rev-vdW-DF2 predicts that an ordered monolayer of the silanetriol C10H7F17O3Si (O-H* + R-Si(OH)3 → O-Si(OH)2R* + H2O, R = 1H,1H,2H,2H-perfluorodecyl) on 4H-SiC(0001), with one OH on each top Si atom (3.05 molecules per nm², 1 per cell) (remark: this kind of calculation missed its lab check; on the hexagonally stacked one of this polytype's two terraces; such tilts were far too large; the silanes aren't cross-linked; the reference surface relaxed to a lower form) has a θ_tilt of the chains (vs surface normal) of 30 degrees. rev-vdW-DF2 predicts that an ordered monolayer of the alkyne C12H5F17 (R-C≡CH → RCC* + ½ H2, R = 1H,1H,2H,2H-perfluorodecyl) on bare Ni(111) surface (2.4 molecules per nm², 1 per cell) (remark: this kind of calculation missed its lab check; such tilts were far too large) has a θ_tilt of the chains (vs surface normal) of 54 degrees.